formula	space group	theory	result
Ir4Cu3	R3	r²SCAN+SOC	mean density of states in a window of roughly ±0.2 eV centred on EF 0.892 states/eV per atom
CaRuAl2	P4/mmm	HSE12+SOC	mean density of states in a window of roughly ±0.2 eV centred on EF 0.266 states/eV per atom; average Fermi velocity 6.837 10⁵ m/s
Zr2Si3C5	Imm2	HSE06 hybrid DFT	mean density of states in a window of roughly ±0.2 eV centred on EF 0.082 states/eV per atom
NbCuSe2	P63mc	v2-sregTM	mean density of states in a window of roughly ±0.2 eV centred on EF 0.063 states/eV per atom